[DFT-r2SCAN] ScZrPd6 [Fm-3m]: formation energy per atom = -0.88 eV atom⁻¹
[r²SCAN+rVV10] Ca2PbGeTe4 [Cmmm, no. 65]: formation energy per atom = -1.07 eV atom⁻¹